| compound | case | functional | remark | result |
|---|---|---|---|---|
| w-aluminium nitride | complex formed by substitutional sulfur on the nitrogen site and substitutional silicon on the aluminum site, charge +1, spin 1/2, about Cs symmetry, nucleus: N with 1 Si at 1.77 Å and 3 Al at 1.91 to 1.94 Å, 1.77 Å from the atom with the most spin, mean of 2 alike | PBEsol on HSE06 geometries | - | isotropic part of the nitrogen-14 hyperfine tensor 34.8 MHz; dipolar hyperfine coupling T of ¹⁴N (A∥ = A_iso + 2T) 2.91 MHz; ¹⁴N nuclear quadrupole coupling constant 0.94 MHz; N↑ − N↓ in the atom's Voronoi cell 0.072 electrons |
| c-boron nitride | substitutional magnesium on the boron site, charge +1, spin 1, about C3v symmetry, nucleus: N with 4 B at 1.55 to 1.57 Å, 2.37 Å from the atom with the most spin, mean of 3 alike | PBEsol on HSE06 geometries | probably depends on the cell's size | isotropic part of the nitrogen-14 hyperfine tensor 0.91 MHz; dipolar hyperfine coupling T of ¹⁴N (A∥ = A_iso + 2T) 1.07 MHz; ¹⁴N nuclear quadrupole coupling constant 0.29 MHz; N↑ − N↓ in the atom's Voronoi cell 0.038 electrons |
| hexagonal gallium(III) nitride | complex formed by substitutional manganese on the gallium site and a hydrogen interstitial defect, charge +1, spin 2, about Cs symmetry, nucleus: N with 4 Ga at 1.98 to 2.02 Å and 1 Mn at 2.43 Å, 2.43 Å from the atom with the most spin | r²SCAN on HSE06 geometries | in a test radical the isotropic part was over 25% off the all-electron value | isotropic part of the nitrogen-14 hyperfine tensor 8.01 MHz; dipolar hyperfine coupling T of ¹⁴N (A∥ = A_iso + 2T) 0.97 MHz |